Formula & Theory & Remark & Result \\
\hline
amorphous Si62B17Y11Al10 oxynitride with 20% N & r²SCAN with HSE06's shift & a learned potential made the glass & calculated Tauc band gap 5.55 eV; refractive index (633 nm) 1.661 \\
a-Hf$_{12.7}$La$_{9.1}$Y$_{9.1}$Ti$_{5.5}$O$_{63.6}$ & r²SCAN with HSE06's shift & a learned potential made the glass & calculated Tauc band gap 4.67 eV; refractive index (633 nm) 2.075 \\
amorphous Ge28As25Se47 & r²SCAN with HSE06's shift & a learned potential made the glass; this method failed a lab check: Tauc gap, between like materials & calculated Tauc band gap 1.23 eV \\
a-Si$_{29.1}$Mg$_{6.4}$O$_{64.5}$ & r²SCAN with HSE06's shift & a learned potential made the glass & calculated Tauc band gap 6.74 eV; refractive index (633 nm) 1.504 \\